Simulation summary

compound	functional	remark	200 °C forward rate constant, log10(k/s⁻¹)	300 °C forward rate constant, log10(k/s⁻¹)	400 °C forward rate constant, log10(k/s⁻¹)	log10(k_rev/s⁻¹) at 300 °C, per site at unit coverages
the reaction SiH2SiH2* → 2 SiH2* on Ni-terminated δ-Ni2Si(100) (axes b < a < c)	harmonic transition-state theory on r2SCAN+rVV10//rev-vdW-DF2	the same calculation in rev-vdW-DF2 missed its lab check on barriers	7.9	8.8	9.4	7.9